Calculated properties

v2-sregTM run on Cu3SbS4 [P-43m], -1.2% uniaxial strain along [111] finished: density of states within about 0.2 eV of the Fermi energy = 0.244 states/eV per atom
MACE-MPA-0 (machine-learned potential) run on InAl2Co6Hf3 [Immm] finished: bulk modulus B = 178 GPa
PET-OMat-S (machine-learned potential) run on ZnLiP [P63mc] finished: heat of formation = -0.52 eV/atom
DFT (r2SCAN) run on cubic CdS [F-43m], uniaxial [001] strain of +2% finished: theoretical smallest valence-to-conduction band gap at the same k-point = 1.506 eV [experiment: unstrained CdS (cubic, F-43m): band gap = 2.5 eV (direct)]
DFT (r2SCAN) run on NaScF4 [P4/mmm] finished: lowest optical phonon frequency at Γ (imaginary shown as negative) = 128.7 cm^-1, average high-frequency dielectric constant = 2.347, long-wavelength index of refraction (isotropic average) = 1.532, birefringence Δn (n_e − n_o) = -0.091 [experiment: NaScF4 (hexagonal): refractive index = 1.431 (at 589 nm, in the basal plane)]
DFT (r2SCAN) run on Sn3SiGe4 [Cm], uniaxial [001] strain of +3% (remark: without LO-TO splitting) finished: top zone-centre optical mode = 339 cm^-1
HISS run on SnFeMnTa [F-43m] (remark: without LO-TO splitting) finished: top zone-centre optical mode = 320 cm^-1
PET-OMat-S (machine-learned potential) run on AlGa2BP4 [R3m], biaxial ε_∥ = -2.25%, (11-20) plane finished: strain energy E_s = 11.88 meV/atom, mean biaxial stress (tension positive) = -4.609 GPa
DFT-PBEsol run on Ga5P3As2 [Cm] finished: volume = 21.1 Å3/atom
PET-OMat-S (machine-learned potential) run on CsIrSe2 [R3m] finished: lowest optical phonon frequency at Γ (imaginary shown as negative) = 55.27 cm^-1, orientation-averaged phonon thermal conductivity at room temperature = 4.354 W/m-K, lattice thermal conductivity perpendicular to the c axis at room temperature = 5.921 W/m-K, phonon thermal conductivity along the c-axis at room temperature = 1.220 W/m-K, isotropic average of the lattice thermal conductivity tensor at room temperature in the absence of isotopic disorder = 4.449 W/m-K
hybrid DFT (HSE06) run on MgScZnGa [Pmmm] finished: density of states within about 0.2 eV of the Fermi energy = 0.281 states/eV per atom, mean Fermi velocity ⟨v_F⟩ = 8.615 10⁵ m/s
PET-MAD-S 1.6+D3(BJ) (machine-learned potential) run on zinc-blende GaSb, biaxial ε_∥ = +1.2%, (111) plane finished: strain energy E_s = 2.882 meV/atom, mean biaxial stress (tension positive) = 1.322 GPa